Calculated properties

With DFT (PBEsol), we obtain for CuCr₂S₄ (copper chromium sulfide) (I4₁/amd) ((001) biaxial strain, ε = +1%) a strain perpendicular to the (001) plane of -1.053 %.